First-principles data

At the PBE level, orthorhombic SnSi4C5 in Imm2 shows a hole mass (harmonic mean over directions) of 0.599 m_e.

At the PBE level, AgBF4 in Cmcm (remark: doubtful) shows a hole mass (harmonic mean over directions) of 4.825 m_e.